{"compound": "(YxLu1−x)2O3 (x = 0.75)", "space_group": "Ia-3", "system": "randomly substituted solid solution", "method": "DFT (r2SCAN)", "cell volume per atom [Å3/atom]": 14.7}
{"compound": "Tb3CuSnS7", "space_group": "P6_3", "system": "Al_Sn center, growth conditions giving the lowest defect formation energy", "method": "r²SCAN with HSE06 band edges", "remark": "further charges may be stable", "formation energy at the VBM for charge state +1 [eV]": 1.89, "formation energy at the VBM for charge state 0 [eV]": 0.93, "formation energy at the VBM for charge state -1 [eV]": 1.36}
{"compound": "(011)-oriented GaAsO4 surface", "space_group": "C222_1", "system": "outermost layer a half layer of O, subsurface O, from the bulk band edges", "method": "hybrid DFT (HSE06)", "CBM depth below vacuum [eV]": 5.02}
{"compound": "(111)-oriented NaCl-type NdBi surface", "system": "outermost layer a half layer of Bi, subsurface Nd", "method": "r²SCAN+rVV10", "azimuthally averaged tensile surface stress [N/m]": -0.1}
{"compound": "AgMg2GaTe4", "space_group": "I-42m", "system": "Vac_Te center, growth conditions giving the lowest defect formation energy", "method": "r²SCAN+rVV10 with HSE06 band edges", "formation energy at the VBM for charge state +2 [eV]": 1.17, "formation energy at the VBM for charge state +1 [eV]": 2.27, "formation energy at the VBM for charge state 0 [eV]": 2.57}
{"compound": "ZrOS", "space_group": "P213", "method": "r²SCAN with HSE06 band edges", "p-type doping limit above the VBM [eV]": 0.48, "n-type pinning energy below the conduction band minimum [eV]": -0.20}
{"compound": "(100)-oriented K2PtBr4 surface", "space_group": "P4/mmm", "system": "outermost layer a half layer of K, subsurface 2 Br", "method": "r²SCAN+rVV10", "E_surf [J/m²]": 0.24}
{"compound": "Ag2Zn2F7", "space_group": "Fd-3m", "system": "(111) surface, ending in 3 F over F", "method": "DFT (r2SCAN)", "workfunction [eV]": 7.80}
{"compound": "K2NiF4-type Sr2TiO4", "system": "hole self-trapping", "method": "DFT (r2SCAN)", "E_trap [eV]": 0.52, "E_t − E_v [eV]": 1.59, "energy cost of the lattice distortion [eV]": 1.07, "hopping activation energy E_a [eV]": 0.09}
{"compound": "CoxRu1−xGa (x = 0.5)", "space_group": "Pm-3m", "system": "randomly substituted solid solution", "method": "DFT (r2SCAN)", "formation energy per atom [eV/atom]": -0.26}
{"compound": "In2O(PO4)", "space_group": "P-1", "system": "(01-1) surface, ending in O over O, from the bulk band edges", "method": "hybrid DFT (HSE06)", "CBM depth below vacuum [eV]": 3.83}
{"compound": "(10-11)-oriented ScAlTeO6 surface", "space_group": "P-31c", "system": "outermost layer a half layer of ScO2, subsurface Al", "method": "DFT (r2SCAN)", "Sc surface-atom displacement along the outward normal, referenced to the slab center [Å]": -0.39, "O surface-atom displacement along the outward normal, referenced to the slab center [Å]": 0.04}